Simulation summary

compound	method	remark	reaction energy with each species adsorbed separately [eV]
CH3CHC(O)CHCCHC(a) → CH2CHC(O)CHCCHC(a) + H(a) on the Ru(0001) facet	r2SCAN+rVV10//rev-vdW-DF2	not checked against measurements	-0.64
splitting of cyclo[CH2CH2CHCHCH] into cyclopentadiene and atomic hydrogen on molybdenum (110) (all species adsorbed)	rev-vdW-DF2	not checked against measurements	-0.62